DFT results

Formula, Symmetry, Case, Theory, Remark, Result
monoclinic HfO2, P21/c, "Al-for-Hf substitution next to a Cu interstitial defect (Al_{Hf}–Cu_{i}), charge +1, spin 1/2, about C1 symmetry, nucleus: O with 1 Cu at 1.95 Å and 3 Hf at 2.14 to 2.23 Å, 1.95 Å from the atom with the most spin", r2SCAN on HSE06 geometries, in a test radical the isotropic part was over 25% off the all-electron value, isotropic hyperfine interaction with the oxygen-17 nucleus -42.8 MHz; ¹⁷O dipolar hyperfine coupling T (A∥ = a_iso + 2T) -17.2 MHz
α-Al2O3, -, "C-for-O substitution next to a Ge-for-Al substitution (C_{O}–Ge_{Al}), charge +1, spin 1, about C1 symmetry, nucleus: O with 4 Al at 1.86 to 2.00 Å, 2.65 Å from the atom with the most spin", HSE06, -, isotropic hyperfine interaction with the oxygen-17 nucleus -9.44 MHz; ¹⁷O dipolar hyperfine coupling T (A∥ = a_iso + 2T) -4.69 MHz; ¹⁷O quadrupole coupling constant 2.13 MHz; quadrupolar asymmetry parameter η_Q 0.39; net unpaired spin inside the atomic Voronoi polyhedron 0.053 electrons; s-orbital spin population in the atom's PAW sphere 0.003 electrons